DFT results

Pt₃SSe₅ (P31m), under uniaxial strain of +1% in the [112̄0] direction by r2SCAN+D3(BJ) → mean ε_trans -0.541 %
Hf2N (I41/amd), +1.6% uniaxial strain along [110] by DFT-r2SCAN → mean ε_trans -0.511 %